ordered In0.5Al1.5O3 (space group #146), Ge_Al defect (site 2 of 3), substituted fraction x = 1/12 by r²SCAN → calculated widest band gap in the vicinity of the Fermi level 3.571 eV, calculated energy gap between occupied and unoccupied states 0.000 eV
rock-salt ZrN (space group Fm-3m), (001) surface, 9.1 Å film by PW91 → WF 2.15 eV [expt.: ZrN (Fm-3m): work function 3.9 eV]